Computed values

DFT-r2SCAN predicts that the point defect Hg(Al) (8-fold site) in Al2 Co2 Hf1 Ir2 Mn1 in P-4m2 (1/8 substitution) has an electronic density of states near the Fermi level (within about 0.4 eV) of 0.359 states/eV per atom, a spin polarisation of the electronic states near the Fermi level of 1.66 %, a total magnetic moment per cell of 20.63 μB and a largest local magnetic moment (spin contribution) of 3.520 μB.

DFT-HSE06 predicts that Ge1 Nb3 Si2 Zr3 in P-62m has an electronic density of states near the Fermi level (within about 0.4 eV) of 0.466 states/eV per atom.

DFT-PBEsol gives the point defect Al(Yb)× (20-fold site) in YbCuAl₂ intermetallic in C2/m (36 atoms/cell) (remark: doubtful: the average over energy may be far from the value at the Fermi level itself, and can even change the other way) an electronic density of states near the Fermi level (within about 0.4 eV) of 2.270 states/eV per atom.

DFT-HSE06 predicts that the point defect Ag(Hf) (14-fold site) in Hf₃AlN (hafnium aluminum nitride) in Cmcm (1/18 substitution) has an electronic density of states near the Fermi level (within about 0.4 eV) of 0.390 states/eV per atom.

DFT-HSE06 gives the point defect As(Si) (site 2 of 2) in Mg₃FeAl₉Si₅ (magnesium iron aluminum silicide) in P31m (1/15 substitution) an electronic density of states near the Fermi level (within about 0.4 eV) of 0.183 states/eV per atom.

DFT-HSE06 gives Ir₄Co₃Ru₂ intermetallic in Imm2 an electronic density of states near the Fermi level (within about 0.4 eV) of 0.698 states/eV per atom.

DFT-PBEsol gives HfCo2Ga in P63/mmc an electronic density of states near the Fermi level (within about 0.4 eV) of 1.187 states/eV per atom.

vdW-DF-cx predicts that Ta₆PdPt intermetallic in Pm-3 (remark: doubtful: the average over energy may be far from the value at the Fermi level itself, and can even change the other way) has an electronic density of states near the Fermi level (within about 0.4 eV) of 0.968 states/eV per atom.

r²SCAN+SOC gives the point defect Li(Nb) in cubic Nb₃Sn (1/24 substitution) an electronic density of states near the Fermi level (within about 0.4 eV) of 0.931 states/eV per atom.

rMS-RPBEl predicts that Pd1 S1 Se1 in P3m1 has an electronic density of states near the Fermi level (within about 0.4 eV) of 0.328 states/eV per atom.

DFT (LDA) gives O substituting for N in MgLa4N in P-1 (1 in 6) an electronic density of states near the Fermi level (within about 0.4 eV) of 1.010 states/eV per atom.

DFT-HSE06 gives S substituting for N (site 1 of 2) in In3N2As in P3m1 (1 in 8) an electronic density of states near the Fermi level (within about 0.4 eV) of 0.103 states/eV per atom.

rVV10 predicts that a neutral Se vacancy (site 3 of 9) in Sn2Pt3SSe9 in P3m1 (45-atom cell) has an electronic density of states near the Fermi level (within about 0.4 eV) of 0.270 states/eV per atom.

DFT-PBEsol gives the point defect Bᵢ× in N1 Nb3 Si1 in Cmcm (30 atoms/cell) an electronic density of states near the Fermi level (within about 0.4 eV) of 0.474 states/eV per atom.

mBEEF gives Zn substituting for Ni (site 3 of 4) in Ni4Cu3Al7 in Amm2 (25% Zn) an electronic density of states near the Fermi level (within about 0.4 eV) of 0.288 states/eV per atom.

DFT-r2SCAN gives Sr₂IrCoSi₂ (strontium iridium cobalt silicide) in P-4m2 an electronic density of states near the Fermi level (within about 0.4 eV) of 0.495 states/eV per atom.

HSE12s predicts that Ba₂IrGa intermetallic in R3m has an electronic density of states near the Fermi level (within about 0.4 eV) of 0.825 states/eV per atom.

r²SCAN+D3(BJ)-ATM gives a neutral Ag vacancy (site 1 of 2) in MgAg6Al in P4/mmm (32-atom cell) an electronic density of states near the Fermi level (within about 0.4 eV) of 0.285 states/eV per atom.

DFT-HSE06 gives the point defect Se(P) in LaYP₂ (lanthanum yttrium phosphide) in R-3m (12.5% Se doping) an electronic density of states near the Fermi level (within about 0.4 eV) of 0.132 states/eV per atom.

vdW-DF-cx gives ZnSn₂ intermetallic in Fm-3m (remark: doubtful) an electronic density of states near the Fermi level (within about 0.4 eV) of 0.314 states/eV per atom.

vdW-DF gives Nb₂CoIr intermetallic in Pmn2₁ an electronic density of states near the Fermi level (within about 0.4 eV) of 0.801 states/eV per atom.

r²SCAN+rVV10 predicts that the point defect Fe(Cu) in MoCuAl₄ intermetallic in P4/mmm (1/4 substitution) has an electronic density of states near the Fermi level (within about 0.4 eV) of 0.501 states/eV per atom, a spin polarisation of the electronic states near the Fermi level of -5.36 %, a total magnetic moment per cell of 3.375 μB and a largest local magnetic moment (spin contribution) of 1.971 μB.

DFT-PBEsol predicts that ScPd₄As₂ (scandium palladium arsenide) in P4₂/mnm has an electronic density of states near the Fermi level (within about 0.4 eV) of 0.569 states/eV per atom.

DFT-r2SCAN gives the point defect Br(S) in S1 Te1 W1 in F-43m (1/16 substitution) (remark: doubtful: the cells may differ in a second way, such as a distortion that only some of them made, so their differences needn't come from the stated change) an electronic density of states near the Fermi level (within about 0.4 eV) of 0.618 states/eV per atom.

DFT-r2SCAN gives vanadium replacing Cr in CrRhAs (chromium rhodium arsenide) in P31m (1/9 substitution) (remark: not the ground state) an electronic density of states near the Fermi level (within about 0.4 eV) of 0.538 states/eV per atom, a spin polarisation of the electronic states near the Fermi level of 37.03 %, a total magnetic moment per cell of 33.1 μB and a largest local magnetic moment (spin contribution) of 3.635 μB.

r²SCAN+D3(BJ)-ATM+SOC predicts that Hf₆PtIn₂ intermetallic in P-62m has an electronic density of states near the Fermi level (within about 0.4 eV) of 0.835 states/eV per atom.

OFR2 gives Pt6CuIn in P4/mmm (remark: doubtful: the average over energy may be far from the value at the Fermi level itself, and can even change the other way) an electronic density of states near the Fermi level (within about 0.4 eV) of 0.833 states/eV per atom.

vdW-DF-cx gives Ba₂Au₄Ga₃Sb (barium gold gallium antimonide) in C222 an electronic density of states near the Fermi level (within about 0.4 eV) of 0.482 states/eV per atom.

DFT-PBEsol predicts that the point defect Rh(Sn) (6-fold site) in Pt₂Sn₃ intermetallic in P6₃/mmc (5.56% Rh doping) has an electronic density of states near the Fermi level (within about 0.4 eV) of 0.393 states/eV per atom.

HSEsol predicts that the point defect Gaᵢ× in LaYNi₄Ga₂ intermetallic in P-6m2 (32 atoms/cell) has an electronic density of states near the Fermi level (within about 0.4 eV) of 0.485 states/eV per atom.

mBEEF predicts that Nb₄N₅ (niobium nitride) in I4/m has an electronic density of states near the Fermi level (within about 0.4 eV) of 0.226 states/eV per atom.

r²SCAN+SOC gives the point defect Ag(Pd) in A15 V₃Pd in Pm-3n (1/8 substitution) an electronic density of states near the Fermi level (within about 0.4 eV) of 1.267 states/eV per atom.